{"compound": "VGeSb", "space_group": "No. 129", "method": "r²SCAN, from the Fermi surface", "mean intraband plasma frequency [eV]": 1.71}
{"compound": "RhGa3", "space_group": "No. 136", "method": "r²SCAN, from the Fermi surface", "mean intraband plasma frequency [eV]": 1.81}
{"compound": "Ru2VGa", "space_group": "No. 63", "method": "PBE, from the Fermi surface", "mean intraband plasma frequency [eV]": 1.57}
{"compound": "CaHg5TlF", "space_group": "P4/nmm", "method": "r²SCAN+rVV10, from the Fermi surface", "mean intraband plasma frequency [eV]": 4.63}